First-principles data

Within r2SCAN meta-GGA, the cation-plane coherent twin interface on (111) in cubic MgO (space group Fm-3m) is found to have an expansion normal to the fault plane of 0.155 Å.
Within rev-vdW-DF2//r²SCAN+rVV10, the removal of one surface atom as Cu(g) on clean Cu(110) surface (0.72 nm² cell) (remark: not checked against measurements; an upper bound) is found to have a ΔE_removal at the most favorable site found, with any ligands drawn from the surface of 3.91 eV.
Hf(NEtMe)4 adsorbed on bare Mo(110) (coverage 0.65 per nm², intact) was studied in r²SCAN+rVV10, where its shortest bond from adsorbate N to surface Mo equals 2.31 Å, its largest adsorption-induced change in Hf-N bond length equals 0.145 Å, its largest adsorption-induced change in C-N bond length equals 0.025 Å and its largest adsorption-induced change in C-H bond length equals 0.024 Å.
Within r²SCAN ΔSCF on r²SCAN+rVV10 geometries, an Al atom (bonded to 3 O) of gaseous triethoxoaluminium (Al(OEt)3) (isolated molecule) (remark: its lab check passed, but lacked some of these elements) is found to have an Al 2p3/2 core-level shift with respect to Al bound to 3 Cl atoms in gaseous AlCl3 of -2.62 eV, an Al 2p3/2 CLS in the initial-state approximation, relative to Al bonded to 3 Cl in an isolated AlCl3 molecule of -2.85 eV and a final-state term of ΔBE(Al 2p3/2) vs. gas-phase AlCl3 (reference Al bonded to 3 Cl) of 0.23 eV.
Within RPBE//r²SCAN+rVV10, the reaction Hf* + F* + H2(g) → HfH* + HF(g) at a top Hf atom (originally bonded to 5 F and 1 O) on a-HfO2 surface, F surface density 6.7 nm⁻² (1.19 nm² cell) (remark: not checked against measurements; one patch of a glass that a learned potential made; the surface is metastable, as it has a lower form) is found to have a ΔE of ligand uptake of 1.78 eV.
Ca and Zr co-doped wurtzite AlN (8.33% and 8.33% of cation sites, respectively) ((0001) film at -1% biaxial strain, one quasi-random Al40Ca4Zr4N48 cell, single domain) was studied in DFT-LDA (remark: not checked against measurements), where its piezoelectric stress constant e33 equals 1.67 C m⁻², its piezoelectric stress constant e31 equals -0.76 C m⁻², its piezoelectric stress constant e15 equals -0.48 C m⁻² and its e31,f equals -1.46 C m⁻².
Within r²SCAN+rVV10, cation-anion co-doped m-HfO2 (P21/c), La on 6.25% of cation sites, F on 3.12% of anion sites (stress-free, one quasi-random Hf30La2O62F2 cell) is found to have a mean BEC of La of 4.32 e, a mean BEC of Hf of 5.12 e, a mean BEC of O of -2.57 e and a mean BEC of F of -1.56 e.
The bound H–vacancy pair, with the vacancy on the Ti site, in orthorhombic TiSi2 (space group Fddd) (H next to 2 Si and 1 Ti) was studied in r2SCAN meta-GGA (remark: rough, from a coarse k-mesh), where its defect relaxation volume equals -1.4 Å³.
Within HSE06 hybrid DFT, monoclinic HfO2 (P21/c) with compensating vacancies on 1.56% of the O sites and 6.25 cat.% Al successively filling adjacent cation planes perpendicular to the b axis of the polar phase (stress-free, Hf30Al2O63 cell) (remark: not checked against measurements) is found to have a mean optical dielectric constant of 4.17.
the gas-phase reaction [BCl2(SMe)]2 → 2 BCl2(SMe) was studied in ωB97M(2)//PBE0-D3(BJ) (remark: not checked against measurements), where its Δ_dissH(298 K) equals 36.0 kJ mol⁻¹.
Within r2SCAN meta-GGA, an O atom (bonded to 1 Ga and 3 Zn; 3.94 Å from the defect) at an O vacancy holding one H (charge +1; as H on metal; the missing O was bonded to 1 In, 1 Ga and 1 Zn; nearest metals Ga at 1.7 Å, Zn at 2.0 Å, In at 2.3 Å, Ga at 2.8 Å and Ga at 3.3 Å) in low-density amorphous InGaZnO4 (5.53 g/cm³) (remark: such values missed their lab check; a learned potential made the glass; includes a lasting rearrangement of the glass) is found to have a ¹⁷O quadrupolar coupling constant C_Q of -4.07 MHz and an EFG asymmetry parameter η of 0.55.
Within RPBE + harmonic transition-state theory on rescaled rev-vdW-DF2 geometries and vibrations, N in-diffusion at Al/Sc-terminated Al3Sc(111) (the most weakly bound atom of an adsorbed layer of 4.6 N atoms/nm² (4 per cell), with the others left on the surface, from its most stable site up to 2.15 Å deep to that 2.15 to 4.3 Å deep) (remark: not checked against measurements) is found to have a rate constant at 200 °C expressed as log₁₀(k/s⁻¹) of -1.7, a rate constant at 300 °C expressed as log₁₀(k/s⁻¹) of 0.9 and a rate constant at 400 °C expressed as log₁₀(k/s⁻¹) of 2.7.